C5 Cr1 Ti4(101̄10) (R3̄m) (outermost layer C5 Cr1 Ti4, subsurface C5 Cr1 Ti4) was studied in r²SCAN, where its work function φ equals 4.36 eV. Within r²SCAN, the (10-11) surface of ErMg2 (P63/mmc) (ending in Er over ErMg) is found to have a work function φ of 3.32 eV.